When monoclinic Al3 Ir14 Pt1 (Pm) (far pair) is calculated with DFT-r2SCAN, the shortest Pt–Pt distance is 4.658 Å.
When triclinic Au19 Cu14 Pt2 (P-1) (middle pair) is calculated with DFT-r2SCAN, the shortest Pt–Pt distance is 4.131 Å.